Simulation summary

Compound & Space group & Method & Result \\
\hline
Cs$_{3}$TlU$_{2}$Se$_{6}$ & C2/m & r2SCAN+rVV10 & distance to the next valence band of its spin 0.23 eV \\
PbNiF$_{6}$ & R$\bar{3}$ & r2SCAN+U & distance to the next valence band of its spin 0.00 eV \\
KTl2UBr8 & P2/m & r2SCAN+rVV10 & distance to the next valence band of its spin 0.00 eV \\
AuV$_{2}$O$_{6}$ & C2/c & r2SCAN+U & distance to the next valence band of its spin 0.04 eV \\
Fr$_{2}$(HF$_{2}$)F$_{2}$ & P4/mmm & r2SCAN & distance to the next valence band of its spin 0.00 eV \\
TlHg2PdF8 & P-1 & r2SCAN & distance to the next valence band of its spin 0.00 eV \\
Sr$_{2}$YUO$_{6}$ & P2$_{1}$/c & r2SCAN+U & distance to the next valence band of its spin 0.00 eV; distance to the valence top of the other spin 1.34 eV \\
CsCdNpS$_{3}$ & Cmcm & r2SCAN+rVV10 & distance to the next valence band of its spin 0.10 eV \\
Tl$_{2}$CdCoF$_{6}$ & P2/m & r2SCAN+U & distance to the next valence band of its spin 0.03 eV \\
NiFeF4 & Pnc2 & r2SCAN+U & distance to the next valence band of its spin 1.84 eV \\
PtVO$_{4}$ & I4$_{1}$md & r2SCAN & distance to the next valence band of its spin 0.11 eV \\
Sr$_{2}$CrO$_{4}$ & P2$_{1}$/c & r2SCAN+U & distance to the next valence band of its spin 0.00 eV \\